Calculated properties

| crystal | space group | method | result |
|---|---|---|---|
| SnBF4I | C2/m | r²SCAN+rVV10 | shortest B–F distance 1.36 Å; shortest Sn–F distance 2.42 Å; shortest Sn–I distance 2.92 Å |
| AgPtPd2 | R-3m | DFT-r2SCAN | closest Ag–Ag contact distance 2.78 Å; closest Pd–Pd contact distance 2.78 Å; closest Pt–Pt contact distance 2.78 Å |
| C28H32MnN10O8 | P-1 | r²SCAN+rVV10 | shortest O–H distance 0.98 Å; shortest C–H distance 1.08 Å; shortest O–N distance 1.24 Å; shortest C–N distance 1.32 Å; closest C–C contact distance 1.37 Å; shortest Mn–O distance 2.20 Å |
| PdCuRbF5 | Imma | r²SCAN+U | shortest Cu–F distance 1.92 Å; shortest Pd–F distance 1.97 Å; shortest Rb–F distance 2.78 Å |
| CuNa4KO2S | P4/mmm | DFT-r2SCAN | shortest Cu–O distance 1.78 Å; shortest Na–O distance 2.31 Å; shortest K–O distance 2.55 Å; shortest Na–S distance 3.13 Å |
| LiK2SbBr6 | R-3 | r²SCAN+rVV10 | shortest Li–Br distance 2.71 Å; shortest Sb–Br distance 2.80 Å; shortest K–Br distance 3.25 Å |
| Bi2Y4AsP | P2/m | r²SCAN+rVV10 | shortest Y–P distance 2.89 Å; shortest Y–As distance 2.92 Å; shortest Y–Bi distance 3.10 Å |
| CoGeAsO6 | C2/c | r²SCAN+U | shortest As–O distance 1.82 Å; shortest Ge–O distance 1.88 Å; shortest Co–O distance 2.03 Å |
| C8H8Cl2O4S | P-1 | r²SCAN+rVV10 | shortest H–O distance 1.01 Å; shortest C–H distance 1.09 Å; shortest C–O distance 1.19 Å; closest C–C contact distance 1.51 Å; shortest C–Cl distance 1.75 Å; shortest C–S distance 1.81 Å |
| InBa4Ge3 | Pmm2 | DFT-r2SCAN | closest Ge–Ge contact distance 2.71 Å; shortest In–Ge distance 2.79 Å; shortest Ba–Ge distance 3.48 Å; shortest Ba–In distance 3.53 Å |
| Nb2Ca4O9 | P-1 | DFT-r2SCAN | shortest Nb–O distance 1.88 Å; shortest Ca–O distance 2.26 Å |
| In3La8 | C2/m | DFT-r2SCAN | closest La–La contact distance 3.34 Å; shortest La–In distance 3.43 Å |
| InZn3Ag4La2 | P-4m2 | DFT-r2SCAN | shortest Ag–Zn distance 2.57 Å; shortest Ag–In distance 2.75 Å; shortest La–Ag distance 3.33 Å |
| VZr15O32 | P1 | r²SCAN+U | shortest V–O distance 1.75 Å; shortest Zr–O distance 2.01 Å |
| V5Ru6Zn | Cmmm | DFT-r2SCAN | shortest V–Ru distance 2.55 Å; shortest Ru–Zn distance 2.59 Å |
| BiAg5Pd6 | Immm | DFT-r2SCAN | shortest Pd–Ag distance 2.73 Å; shortest Pd–Bi distance 2.76 Å |